Computed values

| formula | symmetry | case | functional | remark | result |
|---|---|---|---|---|---|
| TiMoC | I41md | V substituting for Mo, 1 in 10 | HSE06 | doubtful: it includes the strain energy of another functional's geometry | substitution energy -0.65 eV |
| SrLaGa2 | No. 11 | (010)-oriented surface, 4.3 Å film | r2SCAN | - | mean distance to the nearest neighbour 2.899 Å; distance between the film's outermost nuclei 2.745 Å; shortest distance between two atoms 2.612 Å |
| Sn2OFBr | Cmme | (110) surface, 5.1 Å film | LDA | doubtful: it includes the strain energy of another functional's geometry | surface energy 0.40 J/m2 |
| ZnIn2MnO6 | R3 | - | PBEsol+DMFT | - | largest lasting moment of a d shell in the paramagnet 2.993 μB; largest instantaneous moment of a d shell 3.189 μB |